Computed values

HfPt4Se9Te (P3m1), +0.8% biaxial strain parallel to (0001) by rVV10 -> V/N 23.3 Å3/atom
CaFHO (Pmn2_1) by LDA -> V/N 11.3 Å3/atom
ordered Sc0.5Al0.5N (R-3m) by PBEsol -> V/N 9.7 Å3/atom
BiLiS2 (R-3m), -0.75% biaxial strain parallel to (0001) by SevenNet-0 (machine-learned potential) -> V/N 21.6 Å3/atom